We ran HSE06 on N on O's site near the interface of SiO2 on the polar faces of Al0.25Ga0.75N (2.2 Å into the amorphous SiO2 from interface 1, the metal face, (0001), of Al0.25Ga0.75N against SiO2, at a site bonded to 2 Si) (remark: one site in one model; this method missed its lab check) and found that its (+1/0) charge transition level above the VBM of Al$_{0.25}$Ga$_{0.75}$N is 1.25 eV, its E$_C$ − E$_t$ (+1/0, Al$_{0.25}$Ga$_{0.75}$N) is 2.47 eV, its (+1/0) charge transition level above the VBM of amorphous SiO$_2$ is 2.25 eV and its thermodynamic transition level (+1/0), energy below the conduction band minimum of amorphous SiO$_2$ is 5.22 eV.